DFT results

At the vdW-DF-cx level, 4H-carborundum (space group P63mc, #186) (P63mc before relaxation) (remark: doubtful: it includes the strain energy of another functional's geometry) shows a total energy with respect to the R3m structure of 0.20 meV atom⁻¹.